First-principles data

1. a free-standing (111) film of 5 cation layers cut from monoclinic (P21/c) HfO2, 2×1 cell, bare: r2SCAN+rVV10 (remark: not checked against measurements; the k-mesh can miss a band edge) electron affinity (from the bulk band edge, mean of both faces) 2.81 eV
2. a free-standing (001) film of 4 cation layers cut from polar orthorhombic (Pca21) ZrO2, polar axis c, 1×2 cell, with 1 × (O²⁻ added on the positive face and O²⁻ taken off on the negative face) per 53 Å² cell: HSE06 on r2SCAN+rVV10 geometries (remark: not checked against measurements; it may have no barrier to the lower form; only metastable; the k-mesh can miss a band edge) electron affinity (from the bulk band edge, polarization's positive face) 2.28 eV, electron affinity (from the bulk band edge, polarization's negative face) 3.17 eV